Within HSE, Ge1 Si3 Ti4 [Cmmm] is found to have an atomic volume of 14.8 Å^3/atom.